* zinc-blende carborundum, Cu_C center, neutral, 3 unpaired electrons: r²SCAN Cu self-force constant (same in all directions) 18.7 eV/Å²